First-principles data

LiAlGeSe4 (I-4) / r²SCAN+rVV10 / mean LO-phonon energy ELO 37 meV